DFT results

Formula & Space group & Case & Method & Remark & Result \\
\hline
Hf4Se5Te3 & Cm & - & optB86b-vdW & - & density of states within about 0.4 eV of the Fermi level 0.203 states/eV per atom \\
ordered Zr$_{0.25}$Ti$_{0.75}$Si$_{2}$ & C222, #21 & neutral Ti vacancy (10-fold site), 36 atoms/cell & PBEsol & - & density of states within about 0.4 eV of the Fermi level 0.408 states/eV per atom \\
β-Nb$_{2}$N & - & neutral O at an interstitial site, 27 atoms/cell & LDA & - & density of states within about 0.4 eV of the Fermi level 0.467 states/eV per atom \\
SrRuO$_{3}$ & Cmcm, #63 & - & PBE & - & density of states within about 0.4 eV of the Fermi level 0.695 states/eV per atom \\
TiMoS2Se2 & P3m1 & neutral Se-on-S antisite (next to 3 Mo), 24-atom cell & rVV10 & - & density of states within about 0.4 eV of the Fermi level 0.303 states/eV per atom \\
VMo$_{3}$N$_{4}$ & P$\bar{3}$m1, #164 & - & r²SCAN+rVV10 & - & density of states within about 0.4 eV of the Fermi level 0.392 states/eV per atom \\
Li2AuGa & F-43m & neutral Li-on-Ga antisite, 32-atom cell & LDA & - & density of states within about 0.4 eV of the Fermi level 0.294 states/eV per atom \\
SnGeSi3 & R3m & Al substituting for Si (site 2 of 6), 1 in 18 & rev-vdW-DF2 & doubtful & density of states within about 0.4 eV of the Fermi level 0.104 states/eV per atom \\
Hf$_{2}$TiN$_{3}$ & I4/mmm, #139 & - & PBE & - & density of states within about 0.4 eV of the Fermi level 0.366 states/eV per atom \\
filled skutterudite LaFe$_{4}$P$_{12}$ & - & Ni incorporated on the Fe sublattice, dopant: Ni, 12.5% & optB88-vdW & - & density of states within about 0.4 eV of the Fermi level 0.045 states/eV per atom \\
bcc Cr & - & - & PBEsol & doubtful & density of states within about 0.4 eV of the Fermi level 0.740 states/eV per atom; Drude plasma energy (mean over directions) 7.366 eV; resistivity times mean free path, ρλ (mean over directions) 5.691 10⁻¹⁶ Ω m² \\
W$_{3}$TaMo$_{2}$B$_{2}$P$_{2}$ & Pm, #6 & - & PBE & - & density of states within about 0.4 eV of the Fermi level 0.524 states/eV per atom \\